Simulation summary

| formula | symmetry | functional | bulk modulus K [GPa] |
|---|---|---|---|
| Sc6Bi3TeSe2 | C2/m | DFT-PBEsol | 73 |
| Mg3SSeTe | Imm2 | DFT-PBEsol | 46 |